Crystal & System & Functional & Surface energy per unit area [J m⁻²] \\
\hline
scheelite-type lithium scandium tetrafluoride & (112)-oriented surface & DFT-r2SCAN & 0.54 \\